First-principles data

* Sr₃GeO₅ in I4cm, no. 108: r2SCAN ΔEf -2.77 eV atom⁻¹
* BaCu4O3 in I-4: r2SCAN ΔEf -1.05 eV atom⁻¹
* Mn2TlAs2 in I4/mmm: r2SCAN ΔEf -0.30 eV atom⁻¹
* Ca₃Co₅O₁₀ in Cm, no. 8: r²SCAN+U ΔEf -1.87 eV atom⁻¹
* K2NiF4-type Rb₂MgF₄: PBE ΔEf -3.08 eV atom⁻¹
* YOs₃Si₂ in P6/mmm, no. 191: r2SCAN ΔEf -0.47 eV atom⁻¹
* Cs₂NaHoS₃ in C2/m, no. 12: r2SCAN ΔEf -1.67 eV atom⁻¹
* KTiO₂ in I4̄2d, no. 122: r²SCAN+U ΔEf -2.55 eV atom⁻¹
* BaH₃BO₄ in R3, no. 146: r²SCAN+rVV10 ΔEf -2.03 eV atom⁻¹
* epsilon-silver vanadium oxide: r²SCAN+U ΔEf -1.95 eV atom⁻¹
* Li₂NiOsO₆ in R3, no. 146: r²SCAN+rVV10 ΔEf -1.47 eV atom⁻¹
* MoGaGe in Fdd2: r2SCAN ΔEf -0.13 eV atom⁻¹
* Ca₂Fe₃O₃S₂ in P4/mmm, no. 123: r2SCAN ΔEf -1.74 eV atom⁻¹
* Cs3BiF6 in R-3: r2SCAN ΔEf -2.82 eV atom⁻¹
* V₈O₇Cl₂ in P3̄m1, no. 164: r²SCAN+rVV10 ΔEf -2.13 eV atom⁻¹
* KCaF3 in Pm-3m: PBE0 ΔEf -3.56 eV atom⁻¹
* LuMg2Rh4Bi in R-3m: r2SCAN ΔEf -0.58 eV atom⁻¹
* BeMn₂Si₂O₇ in P2₁, no. 4: r²SCAN+U+rVV10 ΔEf -2.71 eV atom⁻¹
* LiLu₂NbO₆ in Pmn2₁, no. 31, without spin polarization: r2SCAN ΔEf -3.33 eV atom⁻¹
* UO3 in P4/mbm, no spin: r2SCAN ΔEf -3.23 eV atom⁻¹ [measured: UO3 (phase not stated): formation enthalpy = -294 kcal/mol (298 K)]
* thallium monoselenide in R3̄m, no. 166: r2SCAN ΔEf -0.34 eV atom⁻¹ [measured: TlSe (I4/mcm): formation enthalpy = -61.3 kJ/mol (298 K)]
* BaMnO2 in Cmcm: r2SCAN ΔEf -2.33 eV atom⁻¹
* Mn₂ScRuO₆ in R3, no. 146: r²SCAN+U ΔEf -2.27 eV atom⁻¹
* La3Sn3As2 in Cmcm: r2SCAN ΔEf -1.06 eV atom⁻¹